Calculated properties

individual Pb atom on a free-standing 1H-MoS2 membrane with a single-atom Mo vacancy, at the transition state for passing through by r2SCAN+rVV10 → vertical distance from the sheet midplane 1.63 Å, atoms-in-molecules (AIM) charge on Pb 1.09 e, m_Hirshfeld(Pb) 0.04 μ_B, total magnetic moment 2 μ_B, r_min(Pb–S) 2.49 Å, sheet deformation energy 1.87 eV
one Au atom on free-standing pristine monolayer 1H-MoSe2, where it lands by r2SCAN+rVV10 (remark: this method missed its lab check) → vertical distance from the sheet midplane 3.71 Å
single Pt atom on free-standing graphene with an O-doped divacancy (4 rim C atoms replaced by O), at the transition state for passing through by r2SCAN+rVV10 → vertical distance from the sheet midplane 1.13 Å, atoms-in-molecules (AIM) charge on Pt 0.54 e, r_min(Pt–C) 1.91 Å, r_min(Pt–O) 1.94 Å, sheet deformation energy 7.83 eV
Pd single atom on pristine 1H-phase NbS2 monolayer, free-standing, at the transition state for passing through by rev-vdW-DF2 → vertical distance from the sheet midplane 0.82 Å, atoms-in-molecules (AIM) charge on Pd 0.00 e, m_Hirshfeld(Pd) 0.00 μ_B, total magnetic moment 0 μ_B, r_min(Pd–S) 2.30 Å, r_min(Pd–Nb) 2.58 Å
one Cr atom on free-standing single-layer h-BN with one missing B atom, under 2% biaxial tensile strain, at the transition state for passing through by r2SCAN+rVV10 → vertical distance from the sheet midplane 0.01 Å, atoms-in-molecules (AIM) charge on Cr 1.47 e, m_Hirshfeld(Cr) 2.75 μ_B, total magnetic moment 3 μ_B, r_min(Cr–N) 1.77 Å, sheet deformation energy 0.52 eV
one Sr atom on free-standing pristine monolayer 1H-WS2, at the transition state for passing through by r2SCAN+rVV10 → vertical distance from the sheet midplane 0.40 Å, atoms-in-molecules (AIM) charge on Sr 1.26 e, m_Hirshfeld(Sr) 0.02 μ_B, total magnetic moment 0 μ_B, r_min(Sr–S) 2.61 Å, r_min(Sr–W) 2.99 Å
single Pd atom on free-standing graphene with a one-ring six-atom hole, where it lands by r2SCAN+rVV10 (remark: this method missed its lab check) → vertical distance from the sheet midplane 0.01 Å
one Mo atom on free-standing pristine monolayer 1H-WSe2, at 4% biaxial tension, at its deepest site by r2SCAN+rVV10 → vertical distance from the sheet midplane 0.00 Å, atoms-in-molecules (AIM) charge on Mo 0.87 e, m_Hirshfeld(Mo) 0.00 μ_B, total magnetic moment 0 μ_B, r_min(Mo–Se) 2.54 Å, r_min(Mo–W) 2.59 Å
Cu single atom + V_S(top) + V_S(bottom), same column, in free-standing 1H-WS2 monolayer, where it lands by r2SCAN+rVV10 (remark: this method missed its lab check) → vertical distance from the sheet midplane 1.95 Å
one Ag atom on free-standing monolayer h-BN with a four-atom hole (one N and its three neighbours) whose 6 rim atoms each carry one H, where it lands by r2SCAN+rVV10 (remark: this method missed its lab check) → vertical distance from the sheet midplane 2.42 Å
one Ru atom on free-standing pristine monolayer 1H-WSe2, at 6% biaxial tension, at the transition state for passing through by r2SCAN+rVV10 → vertical distance from the sheet midplane 2.43 Å, atoms-in-molecules (AIM) charge on Ru 0.19 e, m_Hirshfeld(Ru) 1.52 μ_B, total magnetic moment 2 μ_B, r_min(Ru–Se) 2.37 Å, r_min(Ru–W) 2.50 Å
one Ti atom on free-standing monolayer 1H-WS2 with two neighbouring empty S columns, where it lands by r2SCAN+rVV10 (remark: this method missed its lab check) → vertical distance from the sheet midplane 1.81 Å
one Li atom on free-standing pristine monolayer 1T-HfSe2, where it lands by r2SCAN+rVV10 (remark: this method missed its lab check) → vertical distance from the sheet midplane 2.78 Å
one Cr atom on free-standing pristine graphene, where it lands by r2SCAN+rVV10 (remark: this method missed its lab check) → vertical distance from the sheet midplane 2.36 Å
single W atom on freestanding monolayer 1H-MoS2 with one Mo and its six coordinating S atoms removed, at its deepest site by r2SCAN+rVV10 (remark: a lower state that displaces an atom of the sheet isn't counted) → vertical distance from the sheet midplane 0.34 Å, atoms-in-molecules (AIM) charge on W 0.68 e, m_Hirshfeld(W) 0.07 μ_B, total magnetic moment 0 μ_B, r_min(W–S) 2.30 Å, r_min(W–Mo) 2.59 Å
one nickel atom on an unsupported 1H-MoSe2 monolayer with two neighbouring columns of selenium removed, at the transition state for passing through by r2SCAN+rVV10 → vertical distance from the sheet midplane 0.62 Å, atoms-in-molecules (AIM) charge on Ni -0.07 e, m_Hirshfeld(Ni) 0.00 μ_B, total magnetic moment 0 μ_B, r_min(Ni–Mo) 2.23 Å, r_min(Ni–Se) 2.41 Å
Ca single atom + V_S(top) + V_S(bottom), same column, in free-standing 1H-NbS2 monolayer, at the transition state for passing through by rev-vdW-DF2 → vertical distance from the sheet midplane 1.10 Å, atoms-in-molecules (AIM) charge on Ca 1.42 e, m_Hirshfeld(Ca) 0.00 μ_B, total magnetic moment 0 μ_B, r_min(Ca–S) 2.61 Å, r_min(Ca–Nb) 3.18 Å
single Cu adatom on a free-standing pristine 1T-SnS2 monolayer, at the transition state for passing through by r2SCAN+rVV10 → vertical distance from the sheet midplane 0.00 Å, atoms-in-molecules (AIM) charge on Cu 0.29 e, r_min(Cu–S) 2.15 Å, r_min(Cu–Sn) 2.39 Å, sheet deformation energy 2.31 eV
one Sr atom on free-standing graphene with a single C vacancy whose 3 rim atoms are replaced by N, where it lands by r2SCAN+rVV10 (remark: this method missed its lab check) → vertical distance from the sheet midplane 1.85 Å
He/1H-WSe2 (one He atom, pristine free-standing monolayer), in its well within the opening by r2SCAN+rVV10 → distance d from the membrane midplane 0.00 Å, partial charge on He (Bader) -0.09 e, distance from the guest He to the nearest W atom in the sheet 1.77 Å, pore expansion ⟨Δr∥⟩ (mean in-plane displacement of the nearest atoms, positive away from the guest) 0.20 Å, largest sheet-atom displacement 0.25 Å, total spin magnetic moment 0.00 μ_B
Au single atom on pristine InSe monolayer, free-standing, at the transition state for passing through by r2SCAN+rVV10 → vertical distance from the sheet midplane 2.79 Å, atoms-in-molecules (AIM) charge on Au -0.27 e, r_min(Au–Se) 2.63 Å, r_min(Au–In) 2.75 Å, sheet deformation energy 0.77 eV
single Cu atom on free-standing graphene with an O-doped divacancy (4 rim C atoms replaced by O), at the transition state for passing through by r2SCAN+rVV10 → vertical distance from the sheet midplane 2.15 Å, atoms-in-molecules (AIM) charge on Cu 0.09 e, m_Hirshfeld(Cu) 0.85 μ_B, total magnetic moment 1 μ_B, r_min(Cu–O) 2.27 Å, r_min(Cu–C) 2.56 Å
one Ta atom on free-standing monolayer 1H-MoS2 with Nb in place of one Mo, at its deepest site by r2SCAN+rVV10 (remark: a lower state that displaces an atom of the sheet isn't counted) → vertical distance from the sheet midplane 1.78 Å, atoms-in-molecules (AIM) charge on Ta 1.37 e, m_Hirshfeld(Ta) 0.00 μ_B, total magnetic moment 0 μ_B, r_min(Ta–S) 2.29 Å, r_min(Ta–Mo) 2.40 Å
single Ir adatom on a free-standing pristine 1T-HfS2 monolayer, where it lands by r2SCAN+rVV10 (remark: this method missed its lab check) → vertical distance from the sheet midplane 1.94 Å
one Mg atom on free-standing monolayer 1T-SnS2 with two S vacancies, one in each face and as close as they can be, at its deepest site by r2SCAN+rVV10 → vertical distance from the sheet midplane 0.04 Å, atoms-in-molecules (AIM) charge on Mg 1.68 e, m_Hirshfeld(Mg) 0.00 μ_B, total magnetic moment 0 μ_B, r_min(Mg–S) 2.47 Å
one Fe atom on free-standing graphene with a six-atom hole (one ring) whose 6 rim atoms each carry one H, at the transition state for passing through by r2SCAN+rVV10 (remark: a lower path may be missing) → vertical distance from the sheet midplane 0.87 Å, atoms-in-molecules (AIM) charge on Fe 0.45 e, m_Hirshfeld(Fe) 3.85 μ_B, total magnetic moment 4 μ_B, r_min(Fe–H) 1.75 Å, r_min(Fe–C) 2.10 Å
Sb single atom + V_Se(top) + V_Se(bottom), same column, in free-standing 1H-WSe2 monolayer, at the transition state for passing through by r2SCAN+rVV10 → vertical distance from the sheet midplane 1.27 Å, atoms-in-molecules (AIM) charge on Sb -0.21 e, m_Hirshfeld(Sb) 0.01 μ_B, total magnetic moment 1 μ_B, r_min(Sb–W) 2.60 Å, sheet deformation energy 5.21 eV
one Sc atom on free-standing graphene with a divacancy whose 4 rim atoms are replaced by O, where it lands by r2SCAN+rVV10 (remark: this method missed its lab check) → vertical distance from the sheet midplane 0.32 Å
Zn adatom on freestanding 1H-MoS2 (monolayer) with one Mo atom substituted by Re, at the transition state for passing through by r2SCAN+rVV10 → vertical distance from the sheet midplane 0.96 Å, atoms-in-molecules (AIM) charge on Zn 0.71 e, m_Hirshfeld(Zn) 0.04 μ_B, total magnetic moment 1 μ_B, r_min(Zn–S) 2.11 Å, r_min(Zn–Re) 2.44 Å
one Mo atom on free-standing graphene with a V1 defect (single C vacancy), at the transition state for passing through by r2SCAN+rVV10 → vertical distance from the sheet midplane 0.40 Å, atoms-in-molecules (AIM) charge on Mo 1.34 e, m_Hirshfeld(Mo) 1.52 μ_B, total magnetic moment 2 μ_B, r_min(Mo–C) 1.83 Å, sheet deformation energy 3.47 eV
Mn single atom on pristine 1H-phase NbS2 monolayer, free-standing, where it lands by rev-vdW-DF2 (remark: the same calculation in r2SCAN+rVV10 missed its lab check) → vertical distance from the sheet midplane 2.29 Å
one Li atom on free-standing graphene with a single C vacancy under 6% biaxial tensile strain, where it lands by r2SCAN+rVV10 (remark: this method missed its lab check) → vertical distance from the sheet midplane 1.27 Å